Compound	Functional	Remark	lg(k′/s⁻¹) at 200 °C and 100 Pa coreactant partial pressure, pseudo-first-order	lg(k′/s⁻¹) at 300 °C and 100 Pa coreactant partial pressure, pseudo-first-order	lg(k′/s⁻¹) at 400 °C and 100 Pa coreactant partial pressure, pseudo-first-order
gas-phase reaction ZrMe4 + NH3 → ZrMe3(NH2) + CH4	transition-state theory on ωB97M-V//PBE0-D3(BJ)	not checked against measurements; the barrier from the reactants' complex may be much higher	-0.7	0.0	0.6